With HSE06, we obtain for LaAuGa2 (R-3m) (-1.5% biaxial strain in the (0001) plane) (remark: without LO-TO splitting) a top zone-centre optical mode of 192 cm⁻¹.
Calculations on Zn2CdHgS3Se (Pm) (-2.4% biaxial strain in the (001) plane) with HSE06 (remark: without LO-TO splitting) yield a top zone-centre optical mode of 322 cm⁻¹.
Calculations on potassium aluminum thallium telluride (K2AlTlTe4) (I-42m) with HSE06 (remark: without LO-TO splitting) yield a top zone-centre optical mode of 301 cm⁻¹.
Calculations on HfAg5 (P4/mmm) with PBEsol (remark: without LO-TO splitting) yield a top zone-centre optical mode of 175 cm⁻¹.
With PET-OMat-S (machine-learned potential), we obtain for ScGe2TaO8 (I-4m2) (remark: without LO-TO splitting) a top zone-centre optical mode of 879 cm⁻¹.
Calculations on thallium tungsten oxide (Tl6WO12) (R-3) (on the lattice of Sc6WO12) with r2SCAN (remark: without LO-TO splitting) yield a top zone-centre optical mode of 939 cm⁻¹.
Calculations on CaCu2SiSe2Te2 (C2) with PBEsol (remark: doubtful: it relaxed to a cell whose proportions differ from the given one's by over 8%; without LO-TO splitting) yield a top zone-centre optical mode of 381 cm⁻¹.
Calculations on Cu3Au-type MnPt3 with MACE-MPA-0 (machine-learned potential) (remark: without LO-TO splitting) yield a top zone-centre optical mode of 188 cm⁻¹.